Calculated properties

crystal & symmetry & case & method & remark & result \\
\hline
otherwise H-covered Si(111) & - & band of the Si-Si stretch of SiH3 bonded to Si (mixed with the motion of the slab's own bonds; one mode per cell) at the reacting site after the step SiH4(g) → SiH3* + H* (at two neighbouring top atoms (bare Si and bare Si)), 1.2 nm² cell & rev-vdW-DF2 & the product may have lower forms & harmonic wavenumber 444 cm-1 \\
bare ruthenium (0001) substrate & - & band of the twist of NH2 bonded to N and Ru (mixed with the rock of NH2 bonded to N and Ru; one mode per cell) at the reacting site after the step N2H4 → NHNH2* + H* (N2H4 dissociates at a bond to H), 1.0 nm² surface cell & PBEsol & such values missed their lab check in r2SCAN+rVV10; the product may have lower forms & harmonic wavenumber 1179 cm-1 \\
quartz (silica) & P3$_{2}$21 & nitrogen substituting for oxygen paired with gallium substituting for silicon (NO–GaSi), charge -1, C1 symmetry, local vibrational mode: the only one, mainly a stretch of Si-N, in a phonon gap & r2SCAN & its lab check passed, but had no case like this & harmonic wavenumber 991 cm-1; harmonic wavenumber (¹⁵N in place of ¹⁴N at the defect's N) 970 cm-1; harmonic wavenumber (³⁰Si in place of ²⁸Si at a Si 1.69 Å from the defect's N) 983 cm-1 \\
(NH$_{2}$ + H)/AlN(10-10) at full coverage (one NH$_{2}$ atop each surface Al, one H atop each surface N) & - & band of the bend of NH bonded to three Al (the higher in wavenumber of 2 such; one mode per cell) at the reacting site before the step N-H* + MoO2Cl2 → N-MoO2Cl* + HCl, 0.9 nm² surface cell & r²SCAN+rVV10 & - & harmonic wavenumber 999 cm-1; harmonic wavenumber with D in place of H 764 cm-1 \\
monoclinic hafnium oxide & P2$_{1}$/c & nitrogen interstitial paired with silicon substituting for hafnium ($\mathrm{N_{i}}$–$\mathrm{Si_{Hf}}$), charge +3, C1 symmetry, local vibrational mode: the 2nd highest of 4 & HSE06 at r²SCAN's lattice & its lab check passed, but had no case like this & harmonic wavenumber 985 cm-1 \\
cubic Y2O3 & Ia-3 & Ge on Y's site next to N on O's site, charge +4, C1 symmetry, further mode above the host's phonon bands: the highest of 2, largest on an O with 1 Ge, 3 Y and 1 O as neighbours & r2SCAN & - & harmonic wavenumber 763 cm-1 \\
IGZO & P2/m & silicon substituting for gallium paired with nitrogen substituting for oxygen (SiGa–NO), Ga and Zn ordered in rows, charge 0, C1 symmetry, local vibrational mode: the 3rd highest of 4, mainly a stretch of O-Si & PBEsol at r²SCAN's lattice & its lab check passed, but had no case like this & harmonic wavenumber 762 cm-1 \\
gallium nitride & - & fluorine interstitial ($\mathrm{F_{i}}$), charge -1, C3v symmetry, local vibrational mode: the highest of 4 found about its light atoms, mostly of atoms other than the defect's F & HSE06 at r²SCAN's lattice & further local modes may be missing & harmonic wavenumber 815 cm-1 \\
bare β-Si3N4(0001) & - & band of the rock of CH3 bonded to N (mixed with the rock of CH3 bonded to C; twist of CH2 bonded to C and N; the highest in wavenumber of 3 such; one mode per cell) at the reacting site after the step Hf(NEtMe)4 → Hf(NEtMe)3* + NEtMe*, 1.5 nm² cell & r²SCAN+rVV10 & such values missed their lab check in r2SCAN+rVV10; the product may have lower forms & harmonic wavenumber 1246 cm-1 \\
4H-silicon carbide & - & oxygen interstitial paired with a nitrogen interstitial ($\mathrm{O_{i}}$–$\mathrm{N_{i}}$), 4H polytype, charge -1, Cs symmetry, local vibrational mode: the 2nd highest of 5 & r2SCAN & - & harmonic wavenumber 1076 cm-1; harmonic wavenumber (¹⁵N in place of ¹⁴N at the defect's N) 1061 cm-1; harmonic wavenumber (¹⁸O in place of ¹⁶O at the defect's O) 1072 cm-1; harmonic wavenumber (¹³C in place of ¹²C at a C 1.42 Å from the defect's N) 1062 cm-1 \\
α-alumina & - & zinc substituting for aluminum paired with carbon substituting for aluminum (ZnAl–CAl), charge 0, C1 symmetry, local vibrational mode: the highest of 3 & RPBE at r²SCAN's lattice & its lab check passed, but had no case like this & harmonic wavenumber 1453 cm-1 \\
bare copper (111) substrate & - & band of the N-H stretch of NH bonded to C and two Cu (one mode per cell) at the reacting site after the step aniline → NHPh* + H* (aniline dissociates at a bond to H), 0.9 nm² surface cell & r²SCAN+rVV10 & such values missed their lab check in r2SCAN+rVV10; the product may have lower forms & harmonic wavenumber 3454 cm-1; anharmonic wavenumber (Morse estimate) 3285 cm-1; harmonic wavenumber with D in place of H 2525 cm-1 \\
H-terminated Ge(001)-(2×1) & - & band of the bend of H bonded to two Ge (mixed with the bend of GeH bonded to two Ge; the lower in wavenumber of 2 such; one mode per cell) at the reacting site after the step H* + H* → H2(g) (with both atoms from the first of two neighbouring top atoms that aren't dimerised (GeH-H and GeH-H); each site atom also has an outer H), 2.6 nm² surface cell & PBEsol & the product may have lower forms & harmonic wavenumber 480 cm-1 \\
zinc-blende boron nitride & - & hydrogen interstitial ($\mathrm{H_{i}}$), charge -1, C3v symmetry, local vibrational mode: the 2nd highest of 2, a bend or wag of H across its bond to B, 2-fold degenerate & PBEsol at r²SCAN's lattice & - & harmonic wavenumber 1873 cm-1 \\
molybdenite (molybdenum disulfide) & P6$_{3}$/mmc & nitrogen substituting for sulfur (NS), 2H polytype, at the measured lattice, charge 0, C3v symmetry, local vibrational mode: the 3rd highest of 3, mostly of atoms other than the defect's N, in a phonon gap & r2SCAN & its lab check passed, but had no case like this & harmonic wavenumber 252 cm-1 \\
gaseous SnClBr2⁻ & - & singlet, anion of: dibromochlorotin & ωB97X-D3(BJ) & - & harmonic wavenumber (mode 1 of 6 in ascending order) 66 cm-1; harmonic wavenumber (mode 2 of 6 in ascending order) 84 cm-1; harmonic wavenumber (mode 3 of 6 in ascending order) 101 cm-1; harmonic wavenumber (mode 4 of 6 in ascending order) 204 cm-1; harmonic wavenumber (mode 5 of 6 in ascending order) 216 cm-1; harmonic wavenumber (mode 6 of 6 in ascending order) 297 cm-1 \\